{"formula": "Sc4GeTe4", "sg": "C2/m", "xc": "HSE06+SOC", "undoped Seebeck coefficient along the third-best conducting direction at 300 K [μV K⁻¹]": -14, "undoped Seebeck coefficient along the third-best conducting direction at 600 K [μV K⁻¹]": -18, "undoped Seebeck coefficient along the third-best conducting direction at 900 K [μV K⁻¹]": -16}
{"formula": "monoclinic TaSb2", "sg": "C2/m", "xc": "HSE06+SOC", "intrinsic Seebeck coefficient at 300 K [μV K⁻¹]": -16, "intrinsic Seebeck coefficient at 600 K [μV K⁻¹]": -31, "intrinsic Seebeck coefficient at 900 K [μV K⁻¹]": -36}
{"formula": "hexagonal Li3P", "sg": "P63/mmc", "xc": "r2SCAN+SOC", "remark": "The undoped crystal's own electrons and holes change the coefficient by 10 μV/K or more up to 10¹⁸ per cm³ at 900 K, and the second set's often at heavier doping and lower temperature too. Those values hang on the gap, and on giving electrons and holes the same relaxation time. r2SCAN usually makes a gap too narrow. HSE06 gives these bands a gap of 1.28 eV", "a-axis Seebeck coefficient αa (undoped, T = 600 K) [μV K⁻¹]": -331, "a-axis Seebeck coefficient αa (undoped, T = 900 K) [μV K⁻¹]": -192, "Seebeck tensor component Scc at 600 K without doping [μV K⁻¹]": -823, "Seebeck tensor component Scc at 900 K without doping [μV K⁻¹]": -585}
{"formula": "tetragonal Cu2BeSiS4", "sg": "I-42m", "xc": "r2SCAN+SOC", "a-axis Seebeck coefficient αa (undoped, T = 900 K) [μV K⁻¹]": -567, "Seebeck tensor component Scc at 900 K without doping [μV K⁻¹]": 400}
{"formula": "BaSiTe3", "sg": "P-1", "xc": "HSE06+SOC", "intrinsic Seebeck coefficient along the direction of highest electrical conductivity at 900 K [μV K⁻¹]": 83, "undoped Seebeck coefficient along the second-best conducting direction at 900 K [μV K⁻¹]": 49, "undoped Seebeck coefficient along the third-best conducting direction at 900 K [μV K⁻¹]": -477}
{"formula": "trigonal BaCaAg2P2", "sg": "P-3m1", "xc": "r2SCAN+SOC", "remark": "The undoped crystal's own electrons and holes change the coefficient by 10 μV/K or more up to 10¹⁹ per cm³ at 600 K and up to 10¹⁹ at 900 K, and the second set's often at heavier doping and lower temperature too. Those values hang on the gap, and on giving electrons and holes the same relaxation time. r2SCAN usually makes a gap too narrow. HSE06 gives these bands a gap of 0.56 eV", "intrinsic Seebeck coefficient at 300 K [μV K⁻¹]": 234, "intrinsic Seebeck coefficient at 600 K [μV K⁻¹]": 132, "intrinsic Seebeck coefficient at 900 K [μV K⁻¹]": 93}
{"formula": "monoclinic LaP7", "sg": "P21/c", "xc": "HSE06+SOC", "intrinsic Seebeck coefficient along the direction of highest electrical conductivity at 900 K [μV K⁻¹]": -608, "undoped Seebeck coefficient along the second-best conducting direction at 900 K [μV K⁻¹]": 199, "undoped Seebeck coefficient along the third-best conducting direction at 900 K [μV K⁻¹]": -108}
{"formula": "trigonal W2MoTe4Se2", "sg": "P3m1", "xc": "HSE06+SOC", "intrinsic Seebeck coefficient at 300 K [μV K⁻¹]": -191, "intrinsic Seebeck coefficient at 600 K [μV K⁻¹]": -130, "intrinsic Seebeck coefficient at 900 K [μV K⁻¹]": -123}